Computed values

compound  space group  system  method  remark  D(E) averaged from about 0.2 eV below to about 0.2 eV above EF [states/eV per atom]  spin polarization near the Fermi level [%]  largest atomic spin magnetic moment [μ_B]
Fe2MnPt  I4/mmm, tetragonal  (100) surface, 3.6 Å thick film  r²SCAN  not the ground state  0.856  -53.44  4.127